First-principles data

Formula, Space group, Case, Theory, Remark, Result
ZnCdTe2, P-4m2, -, bond-order (force field), -, volume per atom 31 Å^3/atom
MgCuBi, "F-43m, cubic", on the lattice of MgNiBi, PW91, -, DOS within ~0.2 eV of E_F 0.167 states/eV per atom; mean carrier speed at the Fermi energy 8.057 10⁵ m/s
Li2NiF5, "C2/c, monoclinic", -, PBE+U, -, largest single-site spin moment (m_max) 1.040 μ_B
NaAgFe2O3, "P212121, orthorhombic", -, r²SCAN, -, magnetization M 0.0 μB/atom
Cs2RbI3, I4/mmm, +1.5% uniaxial strain along [001], PBEsol, -, lattice constant a 5.331 Å; unit-cell edge length c 22.92 Å; theoretical density 3.732 g cm⁻³; ⟨d_NN⟩ 3.753 Å; shortest Rb nearest-neighbour distance 3.736 Å; largest Rb–ligand distance in the first coordination shell 3.769 Å
L12 FeCu3, Pm-3m, -, EAM (force field), not the ground state, softest optical mode frequency at q = 0 (negative if unstable) 161.4 cm^-1
T-lanthanum cuprate, "I4/mmm, tetragonal", +2% uniaxial strain along [001], PBEsol, -, DOS within ~0.2 eV of E_F 0.146 states/eV per atom; ΔE vs. the undeformed cell 3.152 meV/atom; longitudinal stress in uniaxial tension (+) or compression (−) 4.045 GPa
PbGeSiO6, "P2, monoclinic", -, MACE-MPA-0 (machine-learned potential), -, heat of formation -1.7 eV/atom